Calculated properties

CdCu2Se3SnTe (Ama2) by r2SCAN0 (remark: doubtful: it includes the strain energy of another functional's geometry) -> total energy with respect to the Cm-ordered phase 6.040 meV/atom